Simulation summary

When zinc-blende aluminium arsenide (F4̄3m) (shear strain of +1.5% between the [001] and [110] directions) is calculated with PBE, the calculated band gap E_g is 1.4 eV. Experimentally, unstrained AlAs (F-43m) has a band gap of 2.15 eV (300 K).
When HfPtSe₄ (P2/m) is calculated with GW (G0W0@PBE), the calculated band gap E_g is 0.6 eV.